DFT results

| Crystal | Symmetry | Functional | Result |
|---|---|---|---|
| K₂LaIO₆ | P3̄1c, trigonal | DFT-HSE06 | theoretical minimum vertical gap between the valence and conduction bands 3.97 eV |
| Ba₂SbCl | P2₁/c, monoclinic | DFT-HSE06 | theoretical minimum vertical gap between the valence and conduction bands 2.04 eV |
| U₃CS | C2, monoclinic | DFT-r2SCAN | crystallographic density Dx 13.62 g/cm^3; energy of cohesion 6.13 eV/atom; density of states at the Fermi level 1.214 per eV per atom |
| Na₂(N₃)F | C2/m, monoclinic | DFT-r2SCAN | E_form -1.06 eV/atom |